1. reaction Ti(CH3CH(CH3)O)3* → Ti(CH3CH(CH3)O)2* + CH3CH(CH3)O* on N/Ti-terminated TiN(100): optB88-vdW//rev-vdW-DF2 (remark: the same calculation in rev-vdW-DF2 missed its lab check) forward activation barrier from the adsorbed reactant 1.32 eV
2. V_O with added N near the a-HfO2/a-InGa3Zn2O8 interface, d_int = 2.0 Å (in a-HfO2, from interface #1): r2SCAN (remark: one site in one model; a metastable level in HSE06; the same calculation in HSE06 missed its lab check) ε(0/-1) − E_VBM, a-InGa3Zn2O8 1.35 eV
3. Ru(OH)_ads → Ru_ads + OH_ads on ruthenium (0001): RPBE//rev-vdW-DF2 (remark: this method puts whole depositions too far uphill) ΔE_r (each adsorbed species calculated separately) 0.65 eV
4. HF-adsorbed hydroxylated m-HfO2 (001) surface, 7.6 bridging OH groups/nm², intact molecule, surface coverage 0.95 nm^-2: r²SCAN+rVV10 (remark: not checked against measurements; at best metastable, as a reacted form is lower in r2SCAN+rVV10) adsorption energy (negative if bound) -0.79 eV
5. K interstitial in hydrogenated amorphous silicon nitride (a-SiN:H, 20 at.% H), E_F − E_VBM = E_g/2: HSE06 on r²SCAN geometries (remark: not checked against measurements; the glass is a bond-switching model; the guest binds to a flaw of the glass in some cells) equilibrium charge state 1 e
6. transition state of the second step of aqueous silicon–nitrogen bond cleavage by H3PO4 in the silicon nitride model compound Si(NHSiH3)(NH2)2–NHSiH3, 3 further explicit waters, etchant at 1 mol/L, associative path; at this point: 2 H transfers: B3LYP-D4/C-PCM r(Si–N_leaving) 1.812 angstrom, magnitude of the unstable-mode frequency 687 cm-1
7. Si4O5N2 with an amorphous structure, one triplet O2 molecule, at one cell's bottleneck, in a ring of 7 Si, 2 N and 5 O atoms, centred 2.02 Å from the nearest atom of the undisturbed glass, closest contact O to N 2.32 Å: r²SCAN+rVV10 (remark: a learned potential made the glass; the search can miss sites where the gas takes an electron or reacts) length of the activated jump 6.9 angstrom, maximum host-atom displacement between the endpoints of the migration step 0.1 angstrom, saddle-point energy of that single hop relative to its higher-energy endpoint (lower-precision settings) 1.83 eV, diffusion barrier of that individual hop from its more stable site, with coarser settings 2.29 eV
8. Al2O3 (amorphous, 7.2 surface OH per nm²), N atom (in C12H33HfN4; bonded to 2 C and Hf; one of 3 alike) of reacted Hf(NEtMe)4 (turned into C12H33HfN4 (with H from the slab, on O)), θ = 0.45 nm⁻²: HSE06 ΔSCF on r²SCAN+rVV10 geometries (remark: its lab check passed, but had no case like this; one small patch, and a learned potential made the glass; the surface is metastable, as it has a lower form; other products may be lower) N 1s binding energy (referenced to the vacuum level of the adsorbate-free surface, calibrated to one measured line) 402.91 eV
9. monoclinic InGaZnO4 (P2/m), aluminum on the zinc site next to nitrogen on the oxygen site, Ga and Zn ordered in rows, charge 0, on the O site with 2 Ga at 1.89 to 1.90 Å and 2 Zn at 1.99 to 2.34 Å, atom: Al with 4 O at 1.82 to 1.93 Å and 1 N at 1.99 Å, part of the defect: HSE06 ΔSCF on r²SCAN geometries (remark: such values missed their lab check, which had only other elements) Al 2p core-level binding energy shift relative to substitutional Al on the Ga site in charge state 0 -0.24 eV
10. oxygen vacancy with 2 incorporated hydrogen atoms near the interface of amorphous Al2O3 on amorphous InGaZn4O7, d_int = 2.2 Å (in a-InGaZn4O7, from interface #1): r2SCAN (remark: one site in one model; a lower structure may be missing; the passivant doesn't stay bonded at the defect; includes a wider rearrangement of the stack; not checked against measurements) energy required to remove 2 H as free atoms, with E_F at the VBM of amorphous InGaZn4O7 7.70 eV, total detachment energy of 2 H to free atoms, Fermi level at midgap of amorphous InGaZn4O7 6.38 eV
11. La/Nb co-doped orthorhombic Pbcn HfO2 with 3.12% La and 3.12% Nb on the cation sites, zero external stress, random alloy modelled by one Hf30LaNbO64 SQS: r²SCAN+rVV10 (remark: not checked against measurements) shortest axis of the pseudocubic unit cell 4.924 angstrom, middle pseudocubic lattice parameter 5.212 angstrom, largest of the three pseudocubic cell lengths 5.714 angstrom
12. [Fe(CN)4(H2O)2]²⁻ in aqueous solution, octahedral, singlet, ligand bound by 4 C; ligand, in any protonation state: cyanide: B3LYP-D4/C-PCM with 12 explicit outer waters (remark: a species may have a lower form) mean iron–ligand carbon bond length 1.918 angstrom, average iron–water bond length 2.117 angstrom, number of solute–outer water hydrogen bonds with the solute as donor 4, total number of HBs accepted from the outer solvating waters 10
13. gaseous La(vinyl)Cl2⁺, doublet, rearranged, cation of: dichloro(vinyl)lanthanum: ωB97X-D3(BJ) energy of zero-point vibrations 1.105 eV, min. harmonic vib. freq. 33 cm-1, highest harmonic frequency 3204 cm-1
14. β-ZrF4(100) + 1 ZrF4 unit, reaction Zr* + F* + Zn(C2H5)2(g) → Zr(C2H5)* + ZnF(C2H5)(g) at the added Zr atom (originally bonded to 6 F), 1.54 nm² slab cell: ωB97M-V//r²SCAN+rVV10 (remark: not checked against measurements) reaction energy of ligand uptake 0.82 eV
15. m-ZrO2(001) surface hydroxylated with 7.5 bridge-bonded OH per nm², reaction O-H* + O-HfCl3* → (O)2HfCl2* + HCl (later ligand exchange; following O-H* + HfCl4 → O-HfCl3* + HCl; the grafted Hf is bonded to two O and one OH of the surface), in-plane supercell area 1.07 nm²: ωB97M-V//r²SCAN+rVV10 (remark: not checked against measurements) overall reaction energy, products separated 2.47 eV, E_rxn to the isolated products, best site sampled 1.67 eV, pre-desorption reaction energy (to adsorbed products) 1.97 eV, energy of desorption of the gaseous product 0.50 eV
16. gas-phase dissociative ionization e⁻ + Ru(PhEt)(cod) → Ru(PhEt) + cod⁺ + 2 e⁻, PhEt: ethylbenzene, cod: 1,5-cyclooctadiene: PBE0-D3(BJ)//ωB97X-D3(BJ) (remark: not checked against measurements; the double hybrid and the other functionals disagree) E_th (thermochemical, 0 K) 12.05 eV
17. β-Si3N4(0001) with 6.0 NH2 and 6.0 NH per nm², O atom (in C12H27HfO3; bonded to C and Hf; accepting an H bond from N; one of 3 alike) of the adsorbed product of the step N-H* + Hf(OtBu)4 → N-Hf(OtBu)3* + tBuOH, coverage 0.67 per nm²: r²SCAN+rVV10 (remark: the product may have lower forms) d_O-C 1.42 angstrom, d_O-Hf 1.98 angstrom, H···acceptor distance of the hydrogen bond accepted from N 1.99 angstrom, Δz above the uppermost heavy atom of the adsorbate-free surface 2.2 angstrom
18. CsCl-type OsSi, monocrystalline with (111) top facet, current flow in the plane of that facet and normal to [10-1], zero surface specularity: r²SCAN + a Boltzmann size-effect model (remark: not checked against measurements; its bulk resistivity comes from a calculation that missed its lab check) resistivity of a 5 nm wide square wire at 295 K 39.1 μΩ cm, resistivity of a 10 nm wide square wire at 295 K 22.2 μΩ cm, resistivity of a 20 nm wide square wire at 295 K 13.5 μΩ cm
19. amorphous In-Ga-Zn-O (In:Ga:Zn = 1:1:4), O atom (neighbours Ga at 1.92 Å (which has 4 O), Zn at 2.02 Å (4 O), Zn at 2.03 Å (3 O), Zn at 2.10 Å (5 O); 2.88 Å from the defect) at an O vacancy (charge +1; the missing O was bonded to 1 In and 3 Zn; nearest metals Zn at 1.7 Å, Zn at 1.9 Å, In at 2.1 Å, Zn at 2.5 Å and Ga at 3.6 Å): HSE06 on r²SCAN geometries (remark: not checked against measurements; a learned potential made the glass; it may ionize in a larger cell; this form is never the stable one in HSE06) oxygen-17 isotropic hyperfine coupling (HFC) -59.1 MHz, smallest-magnitude ¹⁷O A-tensor principal component -51.2 MHz, intermediate-magnitude principal value of the ¹⁷O hyperfine tensor -51.6 MHz, principal ¹⁷O hyperfine coupling constant of largest magnitude -74.6 MHz
20. tetragonal TiAl (P4/mmm), coherent (111) twin boundary, compressed by 3% perpendicular to the plane, with the work term for that constant stress included: r2SCAN (remark: not checked against measurements; a lower, probably false magnetic state was set aside) fault energy per unit area 74.1 mJ/m²
21. AlN in the wurtzite structure with 2.08% of its cations and 2.08% of its nitrogen atoms removed to form compensating vacancies, no applied stress or strain, modeled with an Al47N47 cell: r2SCAN open-circuit LA velocity along c, v_L^D 10.76 km s⁻¹
22. Al ad-cluster of 3 atoms on Cu(100), unreacted adsorbed state: r²SCAN+rVV10 (remark: this method missed its lab check) energy of the heaped or upright form less the flat-lying form 1.58 eV
23. gaseous Ga(OAc)3, name: tris(acetato)gallium: ωB97M-V//ωB97X-D3(BJ) proportion of O 2p character in the vertically ionised molecular orbital 94 %, RMS radius of the vertically ionized orbital 2.3 angstrom
24. bare C54-TiSi2(001), reaction Hf(NMe2)4 → C8H23HfN4* + H* (by C-H scission; Hf(NMe2)4 = tetrakis(dimethylamido)hafnium) at a full inhibitor layer of bis(dimethylamino)dimethylsilane (bound by SiMe2(NMe2)2 → SiC4H12N* + C2H6N*; 1.3 per nm²), 1.57 nm² cell, gas at 10 Pa: transition-state theory on r²SCAN+rVV10 (remark: not checked against measurements; a product has no bond to the surface, and might desorb; the slab has a lower form; with estimated vibrations) log10 k_r (reverse reaction, k_r in s⁻¹) at 250 °C 10.0
25. decomposition of surface-bound WO2F2 to surface-bound WO2F and fluorine adatom on W(110): rev-vdW-DF2 (remark: this method missed its lab check) forward activation barrier from the adsorbed reactant 0.78 eV, transition-state energy referenced to the vapor-phase reactant -2.96 eV
26. (101) symmetric tilt grain boundary about the [010] axis in θ-CuAl2, with Mo replacing Cu, solute coverage 1.08 atoms/nm²: PBEsol (remark: not checked against measurements; a lower structure of the clean boundary exists; the functionals disagree on the sign) segregation energy at the most favourable site relative to the corresponding bulk CuAl2 site, negative if bound 0.15 eV
27. GaAs(110), with one OH on each top Ga and one H on each top As, etch step *Ga + *OH + HF(g) + H2O(g) → *Ga-F + H2O(g) + H2O(g) (HF turning OH into H2O, with H2O as the proton's relay), 1.35 nm² slab cell: transition-state theory on RPBE//r²SCAN+rVV10 (remark: not checked against measurements; the products lie above the transition state; the surface is metastable, as it has a lower form) log10 of the rate constant (s⁻¹) from the adsorbed state at 25 °C 7.1, log10 of the rate constant (s⁻¹) from the adsorbed state at 250 °C 9.2, log10 of the rate constant (s⁻¹) from the adsorbed state at 600 °C 10.3
28. magnesium-doped wurtzite ZnO (25% of cation sites) with dopants only in alternate basal planes, Zn36Mg12O48 supercell, zero stress, monodomain: r²SCAN+rVV10 clamped-ion piezoelectric constant e33 -0.53 C/m², ionic contribution to the piezoelectric coefficient e33 1.94 C/m², clamped-ion C33 298 GPa
29. ZrB2 (P6/mmm), Ru on Zr's site, rich limits set by the pure elements or spontaneous vacancies, ignoring other compounds: optB86b-vdW on r²SCAN geometries (remark: not checked against measurements; may not be converged with the cell's size) solution energy of Ru under Zr-rich conditions, relative to bulk Ru 4.47 eV, solution energy of Ru under B-rich conditions, relative to bulk Ru 1.31 eV
30. Ir(111) with one fcc-bound O atom per four top-layer Ir atoms (2×2 periodicity), surface Ir atom (bonded to 9 Ir, and to Cl of the adsorbate; 1.2 Å below the adsorbate-free surface's top heavy atom) beside reacted SiMe3Cl (split into C3H9Si (on O) and Cl (on Ir)), θ = 0.98 nm⁻²: r²SCAN on r²SCAN+rVV10 geometries (remark: other products may be lower) Bader charge on Ir in the ground state 0.13 e, Bader charge of Ir with the core hole (hole charge included) -0.04 e
31. gas-phase dissociative ionization e⁻ + BMe2(NEtMe) → BMe(NEtMe) + CH3⁺ + 2 e⁻: r²SCAN-D4//ωB97X-D3(BJ) (remark: not checked against measurements) E_th (thermochemical, 0 K) 14.12 eV
32. otherwise H-covered Si(001)-2×1, reaction GeCl4(g) → GeCl3* + Cl* (dissociative adsorption) at neighbouring atoms of two dimers in one row (bare Ge and bare Ge), 2.36 nm² cell: r²SCAN+rVV10 TS distance between the two Ge atoms that become bonded 2.99 angstrom, R(Cl-Ge) in the transition-state geometry, new bond 3.53 angstrom, d(Ge–Cl) at the TS (bond cleaved) 2.16 angstrom, lower bound on the imaginary mode frequency at the first-order saddle point 97 cm-1